{"compound": "monoclinic InGaZnO4", "space_group": "P2/m", "system": "Li_{Zn}-F_{O} complex, Ga and Zn ordered in rows, charge +1, spin 1/2, on the O site with 3 In and 1 Zn at a mean 2.12 Å, about Cs symmetry, nucleus: Li with 4 O at 1.90 to 2.13 Å and 1 F at 2.08 Å, part of the defect, 2.13 Å from the atom with the most spin", "method": "PBEsol on HSE06 geometries", "isotropic ⁷Li hyperfine coupling a [MHz]": -0.98, "axial ⁷Li hyperfine coupling b (A∥ = a + 2b) [MHz]": 1.18, "quadrupole coupling eQVzz/h of ⁷Li [MHz]": 0.11, "net spin on the atom (in its Voronoi cell) [electrons]": -0.002}
{"compound": "diamond cubic Si", "space_group": "Fd-3m", "system": "Li_{i}-V_{Si} complex, charge +1, spin 1, about Cs symmetry, nucleus: Li with 3 Si at 2.45 to 2.54 Å, part of the defect, 2.45 Å from the atom with the most spin", "method": "DD-PBE0 on HSE06 geometries", "isotropic ⁷Li hyperfine coupling a [MHz]": 16.6, "axial ⁷Li hyperfine coupling b (A∥ = a + 2b) [MHz]": -2.26, "quadrupole coupling eQVzz/h of ⁷Li [MHz]": -0.13, "net spin on the atom (in its Voronoi cell) [electrons]": 0.275}
{"compound": "monoclinic HfO2", "space_group": "P21/c", "system": "Li_{Hf}, charge -2, spin 1/2, about C1 symmetry, nucleus: Li with 5 O at 1.93 to 2.27 Å, part of the defect, 2.18 Å from the atom with the most spin", "method": "r²SCAN on HSE06 geometries", "remark": "this charge is never the stable one", "isotropic ⁷Li hyperfine coupling a [MHz]": -2.47, "axial ⁷Li hyperfine coupling b (A∥ = a + 2b) [MHz]": 1.93, "quadrupole coupling eQVzz/h of ⁷Li [MHz]": -0.08, "net spin on the atom (in its Voronoi cell) [electrons]": -0.004}
{"compound": "quartz (SiO2)", "space_group": "P3221", "system": "Li_{i}, charge 0, spin 1/2, about C1 symmetry, nucleus: Li with 4 O at 1.82 to 2.03 Å and 1 Si at 2.58 Å, part of the defect, 2.68 Å from the atom with the most spin", "method": "r²SCAN on HSE06 geometries", "remark": "this charge is never the stable one; its structure isn't quite that of the measured centre", "isotropic ⁷Li hyperfine coupling a [MHz]": 3.03, "axial ⁷Li hyperfine coupling b (A∥ = a + 2b) [MHz]": 0.83, "quadrupole coupling eQVzz/h of ⁷Li [MHz]": -0.12, "net spin on the atom (in its Voronoi cell) [electrons]": 0.006}